{"formula": "amorphous InGaZnO₄ with a low mass density of 5.53 g cm⁻³", "case": "O atom (bonded to 1 In and 2 Ga; 3.68 Å from the defect) at interstitial H (charge -1; as a hydroxyl; nearest metals Zn at 2.5 Å, Ga at 2.6 Å, In at 2.7 Å, Zn at 2.8 Å and Ga at 3.0 Å)", "xc": "r2SCAN meta-GGA", "remark": "not checked against measurements; a learned potential made the glass; the structure isn't a minimum in HSE06; metals trap two of the electrons, and in HSE06 such forms are almost never as stable as charge +1; includes a lasting rearrangement of the glass; without the cell's charged background, about 0.2 eV higher per unit of positive charge; with the core hole its sign may differ", "ΔE_B(O 1s, initial state) with respect to the pristine-film O average [eV]": 0.17, "O 1s binding energy shift in the initial-state approximation, relative to the same atom without the defect [eV]": -0.11}